Calculated properties

The (100) surface of B1 Co2 Ni1 [I-4] (8.4 Å film) was studied in hybrid DFT (HSE06), where its N(E) within ~0.2 eV of E_F equals 0.180 states/eV per atom, its spin polarization near E_F equals 26.90 % and its maximum spin magnetic moment on a single atom equals 2.094 Bohr magnetons.
As1 Mg1 Ru1 [P-62m] was studied in HSE12, where its N(E) within ~0.2 eV of E_F equals 0.206 states/eV per atom.
Within optB88-vdW, the (010) surface of C2 Hf1 N2 Nb3 [Cm] (4.6 Å film) is found to have a N(E) within ~0.2 eV of E_F of 0.716 states/eV per atom.
Within DFT (LDA), a (110)-oriented film of Ag2 Rh1 Sr4 (about 13 Å thick (on the ordered crystal's own axes), with Ba for the outermost Sr) is found to have a N(E) within ~0.2 eV of E_F of 0.659 states/eV per atom.